Calculated properties

Task: estimate the DFT (r2SCAN) result for Cr$_{3}$Mo$_{4}$ (I4/mmm).
Answer: elastic constant (C11) 394 GPa, elastic constant (C12) 65.7 GPa, elastic constant (C13) 74.4 GPa, elastic constant (C33) 410 GPa, elastic constant (C44) 88.4 GPa and elastic constant (C66) 91.7 GPa